BaO (F4̄3m) was studied in BLYP, where its ΔE relative to the B1 phase equals 61.88 meV atom⁻¹.
CaO (Cmcm) was studied in SCAN, where its ΔE relative to the B1 phase equals 105.6 meV atom⁻¹.
Within r2SCAN, OSr (P6₃/mmc) (initialized in the P63/mmc phase) is found to have a ΔE relative to the B1 phase of 86.30 meV atom⁻¹.
Within HSE06, B2 SrTe (remark: doubtful: it includes the strain energy of another functional's geometry) is found to have a ΔE relative to the B1 phase of 257.8 meV atom⁻¹.